Computed values

Ag2CuSn (space group Pm), +1.6% uniaxial strain along [010] / PET-MAD-S 1.6 (machine-learned potential) / volume 17.4 Å³/atom
ordered Na0.5Li2.5Sb (space group P3m1) / PET-OMat-S+D3(BJ) (machine-learned potential) / formation energy -0.61 eV/atom